sodium iron bismuth oxide (NaFe2BiO6) [R3, rhombohedral], FM spin arrangement
functional: HLE17
remark: doubtful: the gap is so narrow that the bands may be crossed or inverted
calculated VBM–CBM gap: 0.03 eV

NaLiMgZrSe4 [P2/m, monoclinic], -0.5% [100] uniaxial strain
functional: DFT (PBEsol)
volume: 21.3 Å³ per atom

Si2CGe [Pmc21, orthorhombic], -1.5% isotropic strain within the (100) plane
functional: r2SCAN meta-GGA
largest C–ligand distance in the first coordination shell: 1.987 angstrom
relative change in the (100) interplanar spacing: 0.629 %

Zr-Fe-Co compound ZrFeCo4 [F-43m, cubic]
functional: LAK
N(E) within ~0.2 eV of EF: 0.757 states/eV per atom
spin polarization near EF: -39.20 %
highest spin moment of any atom: 3.186 μB